Calculated properties

K2TiN2 (P-3m1), +2.4% biaxial strain in the (0001) plane; GGA-PBEsol; DOS within ~0.2 eV of EF: 0.471 states/eV per atom; E(ε) − E(0): 11.09 meV/atom; avg. in-plane stress (+ = tension): 3.978 GPa
monoclinic ordered Zr0.5Ti0.5Se1.5Te0.5 (Cm), -3% (100) biaxial strain, out-of-plane dimension fixed; DFT-LDA; DOS within ~0.2 eV of EF: 0.274 states/eV per atom
trigonal TiCuB (P-3m1), +3% (0001) biaxial strain, out-of-plane dimension fixed; GGA-PBEsol; E(ε) − E(0): 23.59 meV/atom; avg. in-plane stress (+ = tension): 10.55 GPa
Ca2ScBiSn2O9 (Cmmm); GGA-PBEsol; E_form: -2.21 eV per atom